First-principles data

[rev-vdW-DF2] Rh(Me-amd)(CO)2 adsorbed on Si-terminated MnP-type RhSi(011) (axes b < a < c), Me-amd: N,N'-dimethylacetamidinate (remark: some starts fell apart, so it may be short-lived): Rh–N bond distance in the adsorbate = 2.21 Å, max. Rh-C bond length (adsorbate) = 2.01 Å, max. C-O bond length (adsorbate) = 1.18 Å